Computed values

| formula | symmetry | theory | result | experiment |
|---|---|---|---|---|
| NaMgSiTeSe2 | C2/m | r²SCAN | mass per unit volume 3.94 g/cm^3; energy above the convex hull of competing phases 6 meV/atom; cohesion energy 3.44 eV per atom | - |
| KBa3Zn3Al2Si18 | P23 | r²SCAN | mass per unit volume 3.47 g/cm^3; energy above the convex hull of competing phases 35 meV/atom; cohesion energy 3.99 eV per atom; N(EF) 0.29 per eV per atom | - |
| Au2Hg | Cmcm | r2SCAN+D4 | mass per unit volume 16.55 g/cm^3; energy above the convex hull of competing phases 42 meV/atom; N(EF) 0.30 per eV per atom | - |
| K4IrCuSn9 | I4mm | r2SCAN+rVV10 | mass per unit volume 4.84 g/cm^3; energy above the convex hull of competing phases 82 meV/atom; cohesion energy 3.30 eV per atom | - |
| CdAsP | I2_12_12_1 | r²SCAN | mass per unit volume 5.07 g/cm^3; energy above the convex hull of competing phases 30 meV/atom; cohesion energy 2.59 eV per atom | - |
| CaO | P63/mmc | r²SCAN | mass per unit volume 3.38 g/cm^3; energy above the convex hull of competing phases 36 meV/atom; cohesion energy 5.64 eV per atom | CaO (Fm-3m): density 3.32 g/cm³ (theoretical density), cohesive energy 5.5 eV per atom (from formation heats) |
| Sc9Sb3N8 | P-3m1 | r²SCAN | mass per unit volume 5.05 g/cm^3; energy above the convex hull of competing phases 61 meV/atom; cohesion energy 5.90 eV per atom; N(EF) 0.17 per eV per atom | - |
| Li2Ag11Te2 | P-3 | r²SCAN | mass per unit volume 7.89 g/cm^3; cohesion energy 2.76 eV per atom; N(EF) 0.27 per eV per atom | - |